- Cs2IrBrCl5 (I4mm): r²SCAN+rVV10 calculated band gap 0.19 eV
- InPd8Se2 (Cm, no. 8): r2SCAN mean Bader charge (Pd) -0.08 e, mean Bader charge (In) 0.81 e, mean Bader charge (Se) -0.09 e
- MgAgAu2Zn2 (P-3m1): r2SCAN mean Bader basin volume (Mg) 5.7 Å³, mean Bader basin volume (Ag) 18.2 Å³, mean Bader basin volume (Au) 24.2 Å³, mean Bader basin volume (Zn) 13.1 Å³
- C13H15N5O2S (P-1, no. 2): r²SCAN+rVV10 electron density of states mass 7.2 m_e, effective density of conduction states at 300 K 4.8e+20 per cm³, distance to the next conduction band 0.06 eV, hole mass 13 m_e, hole density of states mass 11 m_e, effective density of valence states at 300 K 8.5e+20 per cm³